Computed values

compound & space group & theory & remark & result \\
\hline
calcium copper aluminum germanide Ca$_{2}$Cu$_{4}$AlGe$_{3}$ & P$\bar{4}$m2 & r²SCAN & - & electrons per atom (filled shells, Ge 4p) 3.6; band centre from the Fermi level (filled shells, Ge 4p) -2.94 eV \\
Ca4PdPt3 & P4/mmm & r²SCAN & - & unscreened plasma energy of free electrons 3.07 eV; least unscreened plasma energy over polarisations 2.78 eV; lowest plasmon 10.42 eV; plasmonic quality −ε1/ε2 at 633 nm 1.2; sunlight absorbed by an opaque piece 31 %; daylight through a 10 nm film 37 % \\
La$_{4}$ZnGeO & Cmcm & r²SCAN & - & width of hyperbolic range 0.00 eV; mean interband ε2 from 800 to 2500 nm 30 \\
Zr2MnFe & P4/mmm & r²SCAN & - & mean Bader basin volume (Zr) 16.0 Å³; mean Bader basin volume (Mn) 19.4 Å³; mean Bader basin volume (Fe) 19.7 Å³ \\
AgCrO2F2 & P21/m & r2SCAN+U & - & largest spin moment within a sphere 1.08 μB \\
niobium(IV) oxide & C2/m & r²SCAN & - & elastic constant (C11) 331 GPa; elastic constant (C12) 159 GPa; elastic constant (C13) 111 GPa; elastic constant (C22) 308 GPa; elastic constant (C23) 103 GPa; elastic constant (C33) 269 GPa \\
intermetallic Sc$_{4}$MgRh$_{2}$Pd & R$\bar{3}$m & r²SCAN & - & plasma frequency 3.92 eV; rms Fermi velocity 4.17 ×10⁵ m/s; resistivity times mean free path 14.0 ×10⁻¹⁶ Ω m²; lowest plasma frequency 3.60 eV; highest plasma frequency 4.08 eV; resistivity times mean free path along best axis 13.3 ×10⁻¹⁶ Ω m² \\
intermetallic Zr$_{3}$IrGa$_{5}$ & P$\bar{6}$2m & r²SCAN & - & electrons per atom (filled shells, Zr 4d) 3.0; band centre from the Fermi level (filled shells, Zr 4d) -2.60 eV; electrons per atom (filled shells, Ir 5d) 8.0; band centre from the Fermi level (filled shells, Ir 5d) -3.60 eV; electrons per atom (filled shells, Ga 4s) 1.0; band centre from the Fermi level (filled shells, Ga 4s) -7.71 eV \\
intermetallic ZrZn$_{11}$ & I4$_{1}$/amd & r²SCAN & - & permittivity at 633 nm (ε1) 9.6; permittivity at 633 nm (ε2) 39 \\
Ni4IrZn5 & P4/mmm & r²SCAN & metallic, and in good metals electrons carry most of the heat & bulk over shear modulus 3.21; longitudinal sound speed 4.94 km/s; transverse sound speed 2.32 km/s; mean sound speed 2.61 km/s; Debye temperature 340 K; minimum lattice thermal conductivity 1.0 W/(m K) \\
DyAu3Al7 & R-3c & r²SCAN & - & resistivity times mean free path along worst axis 65.6 ×10⁻¹⁶ Ω m² \\
intermetallic CuZn$_{2}$Ga & Pmmn & r²SCAN & - & width of hyperbolic range 0.00 eV; mean interband ε2 from 800 to 2500 nm 51 \\
manganese tetrathiomolybdate & Cmm2 & r2SCAN+rVV10 & - & hole density of states mass 1.2 m_e; effective density of valence states at 300 K 3.4e+19 per cm³; distance to the next valence band of its spin 0.43 eV \\
C14H26CoO6 & P-1 & r2SCAN+rVV10 shifted to the HSE06 gap & - & onset of direct absorption at 1 per μm 4.53 eV; calculated onset above band gap 0.68 eV; onset of direct absorption at 10 per μm 4.57 eV; direct absorption at 589 nm 0.00 per μm; efficiency of an ideal solar cell 0.5 μm thick by direct absorption 0.0 % \\
C$_{10}$H$_{21}$NO$_{7}$ & P2$_{1}$ & r2SCAN+rVV10 & - & volume 7.9 Å³ per atom \\
Sr2OTe & Cmcm & r2SCAN+rVV10 & - & bulk over shear modulus 1.91; longitudinal sound speed 4.04 km/s; transverse sound speed 2.24 km/s; mean sound speed 2.50 km/s; Debye temperature 245 K; minimum lattice thermal conductivity 0.51 W/(m K) \\
SrPd3AgIn & P-6m2 & r²SCAN & - & field gradient Vzz (Sr) 2.28 ×10²¹ V/m²; field gradient's asymmetry (Sr) 0.00; quadrupole coupling size (Sr) 16.8 MHz; highest NQR line (Sr) 2.81 MHz; field gradient Vzz (Pd) -8.43 ×10²¹ V/m²; field gradient's asymmetry (Pd) 0.09 \\
Ce2OSBr2 & Pmc21 & r2SCAN+rVV10 & - & cohesive energy 5.62 eV/atom; density 5.19 g/cm³ \\
intermetallic NiPt$_{2}$Au & P4/mmm & r²SCAN & - & sizes of spin moments (with spin-orbit coupling, Ni) 1.07 μB; sizes of spin moments (with spin-orbit coupling, Pt) 0.29 μB; net spin moment (with spin-orbit coupling) 1.58 μB per formula unit \\
intermetallic HfZrNi$_{2}$ & Amm2 & r²SCAN & - & mean Bader basin volume (Hf) 14.7 Å³; mean Bader basin volume (Zr) 14.3 Å³; mean Bader basin volume (Ni) 18.0 Å³ \\
KNa2SbBr6 & R3 & HSE & - & calculated band gap 3.99 eV \\
Cu2Au7Al2 & C2/m & r²SCAN & - & mean Bader basin volume (Cu) 11.8 Å³; mean Bader basin volume (Au) 21.3 Å³; mean Bader basin volume (Al) 6.4 Å³ \\
intermetallic AuBi & Fm$\bar{3}$m & r2SCAN+rVV10 & - & reflectance (450 nm) 83 %; reflectance (550 nm) 80 %; reflectance (633 nm) 78 %; reflectance (650 nm) 76 % \\
CaLa2Se4 & Cmcm & r2SCAN+rVV10 & - & volume 30.1 Å³ per atom \\